DFT results

Formula  Space group  Case  Theory  Remark  Highest optical phonon frequency at Γ [cm^-1]
CoMg<sub>2</sub>Sn  P6<sub>3</sub>/mmc  uniaxially strained by -2% along [11-20]  HSE  without LO-TO splitting  298